Calculated properties

We ran r2SCAN+rVV10 on the etch step *Zr + *OH + HF(g) + H2O(g) → *Zr-F + H2O(g) + H2O(g) (HF turning OH into H2O, with H2O as the proton's relay) on hydroxylated monoclinic ZrO2(-111) with 2.3 terminal OH, 2.3 bridging OH and 2.3 H2O per nm² (computational cell spanning 1.33 nm² in the surface plane) and found that its length of the new Zr-F bond in the product is 1.99 Å.